{"compound": "hexagonal Nb3Te4", "space_group": "P63/m", "system": "In-for-Nb substitution, 1-in-18 replacement", "method": "TM", "remark": "doubtful: it includes the strain energy of another functional's geometry", "substitution energy E_sub [eV]": 2.30}
{"compound": "tetragonal CrMnTiV", "space_group": "P4mm", "system": "Fe-for-Mn substitution, 1-in-8 replacement", "method": "OFR2", "remark": "doubtful: it includes the strain energy of another functional's geometry", "substitution energy E_sub [eV]": -0.22}
{"compound": "Sc8CAs3S3", "space_group": "R-3m", "system": "Ge substituting for As, 1 in 6", "method": "PET-OMat-S (machine-learned potential)", "substitution energy E_sub [eV]": 1.26}
{"compound": "NaCl-type magnesium selenide", "system": "Sn-for-Mg substitution, 1-in-27 replacement", "method": "AM05", "remark": "doubtful: it includes the strain energy of another functional's geometry", "substitution energy E_sub [eV]": 1.99}
{"compound": "BiSbTe", "space_group": "Pnma", "system": "Si substituting for Sb, 1 in 8", "method": "HSE06", "remark": "doubtful: it includes the strain energy of another functional's geometry", "substitution energy E_sub [eV]": 1.34}
{"compound": "M'-type yttrium tantalate", "system": "Ir-for-Y substitution, 1-in-4 replacement", "method": "PBEsol", "substitution energy E_sub [eV]": 9.64}
{"compound": "tetragonal Ga5InSb6", "space_group": "P-4m2", "system": "Hg-for-Ga substitution (site 3 of 3), 1-in-10 replacement", "method": "PET-OMAD-S (machine-learned potential)", "substitution energy E_sub [eV]": 0.77}
{"compound": "inverse Heusler Fe2CoSi", "space_group": "F-43m", "system": "Ni substituting for Co, 1 in 8", "method": "SevenNet-l3i5 (machine-learned potential)", "substitution energy E_sub [eV]": 0.21}
{"compound": "monoclinic LaN6Y5", "space_group": "C2/m", "system": "Sc-for-Y substitution (site 2 of 3), 1-in-20 replacement", "method": "PBEsol", "substitution energy E_sub [eV]": 0.16}
{"compound": "Cr3HfTi2N6", "space_group": "P3m1", "system": "Ni substituting for Cr (site 1 of 3), 1 in 12", "method": "PBEsol", "remark": "doubtful: two programs disagree under PBEsol", "substitution energy E_sub [eV]": 2.19}
{"compound": "ZrInTe", "space_group": "P4/nmm", "system": "Se substituting for Te, 1 in 8", "method": "SCAN+rVV10", "remark": "doubtful: it includes the strain energy of another functional's geometry", "substitution energy E_sub [eV]": -0.48}
{"compound": "tetragonal Al5PdY", "space_group": "P4/mmm", "system": "Ag-for-Pd substitution, 1-in-4 replacement", "method": "r2SCAN+SOC", "substitution energy E_sub [eV]": 2.45}